HSE06-D3(BJ)//r2SCAN+rVV10 predicts that the reaction Ga(CH3)3(g) → Ga(CH3)2* + CH3* (dissociative adsorption; the two halves go to the two atoms of one dimer) at whichever two nearby dimer atoms give the lowest path (bare Si and bare Si) on clean Si(001)-(2×1) (2.36 nm² surface cell) (remark: not checked against measurements) has an adsorption energy before reaction (negative if bound) of -0.55 eV and a reaction energy (from the separated reactants to the product) of -2.98 eV.